Formula  Case  Method  Remark  Infrared band strength per cell, summed over the two in-plane axes [km/mol]
(101)-oriented alpha-cristobalite SiO2 with 4.9 Q3 Si-OH surface sites per nm²  band of the wag of OH2 bonded to La (mixed with the rock of OH2 bonded to La; one mode per cell) at the reacting site before the step La-O-H* + HfCl4 → La-O-HfCl3* + HCl (earlier: LaCp3 binds at O-H and loses Cp as CpH, then H2O replaces the grafted group's Cp with OH, releasing CpH (twice)), cell area 1.6 nm²  PBEsol  not checked against measurements; other bonds also changed, which the equation doesn't show; less sure, as it couples to atoms that were held; rough, from few k-points  370